| Formula | Symmetry | System | Method | Remark | Result |
|---|---|---|---|---|---|
| HfReS<sub>2</sub>Se<sub>2</sub> | P3m1 | lattice parameters set to MoReS<sub>2</sub>Se<sub>2</sub> values | DFT-LDA | - | density of states N(E) averaged over approximately E<sub>F</sub> ± 0.2 eV 0.834 states/eV per atom |
| CsLaSn<sub>2</sub>O<sub>6</sub> | I-42m | - | GGA-PBEsol | doubtful | hole effective mass (harmonic mean over directions) 2.032 m₀ |
| Cd<sub>2</sub>PI | R3m | (0001) plane strained biaxially by -1.5% | GGA-PBEsol | - | cell volume per atom 30.1 A^3/atom |
| InGaSe<sub>2</sub> | Pmn2<sub>1</sub> | - | PBEsol0 | - | theoretical E<sub>gap</sub> 1.91 eV |
| Ru<sub>3</sub>IrO<sub>8</sub> | Cmmm | (010) plane strained biaxially by +2% | MACE-MPA-0 (machine-learned potential) | - | strain energy per atom 13.04 meV/atom; mean in-plane normal stress in the tension-positive convention 9.461 GPa |
| GeSiO<sub>4</sub> | P2<sub>1</sub> | applied [001]–[010] shear of +1.5% | GGA-PBE | - | average nearest-neighbor distance ⟨d<sub>NN</sub>⟩ 1.673 Å; shortest Ge–X distance (X in the first shell) 1.753 Å; longest Ge–X distance (X = first-shell neighbor) 1.770 Å |
| Cs<sub>2</sub>NaInCl<sub>6</sub> (cesium sodium indium chloride) | Fm-3m | (001) plane strained biaxially by +0.8% | GGA-PBEsol | - | frequency of the lowest Γ-point optical mode (negative values denote imaginary frequencies) 15.08 cm-1; ε<sub>∞</sub> (isotropic average) 2.952; zero-frequency electronic refractive index (directional average) 1.718; extraordinary minus ordinary refractive index -0.001 |
| ScGa<sub>2</sub>AlO<sub>6</sub> | R3 | (0001) plane strained biaxially by -2.25% | GGA-PBEsol | - | static relative permittivity 14.2 |